Calculated properties

LDA run on monoclinic Tl₂ZnCl₄ (space group P2₁) (remark: doubtful: it relaxed to a cell whose proportions differ from the given one's by over 8%) finished: ΔHf = -1.17 eV atom⁻¹
PET-OMat-S (machine-learned potential) run on orthorhombic IrRh (space group Pmmm) finished: ΔHf = -0.01 eV atom⁻¹
LAK run on tetragonal Pb₂ZrTiO₆ (space group I4mm) finished: ΔHf = -2.76 eV atom⁻¹
SevenNet-l3i5+D3(BJ) (machine-learned potential) run on WMoS2Se2 (space group P-6m2) finished: ΔHf = -0.79 eV atom⁻¹
PBE run on cubic TiSiO₄ (space group F4̄3m) finished: ΔHf = -2.91 eV atom⁻¹
SevenNet-0 (machine-learned potential) run on triclinic Pt₂SSe₃ (space group P1̄) (remark: doubtful: it includes the strain energy of another functional's geometry) finished: ΔHf = -0.34 eV atom⁻¹
PBEsol run on ZrGe (space group Fm-3m) finished: ΔHf = -0.81 eV atom⁻¹
PBEsol run on tetragonal AgCu₂N (space group P4/mmm) finished: ΔHf = 0.35 eV atom⁻¹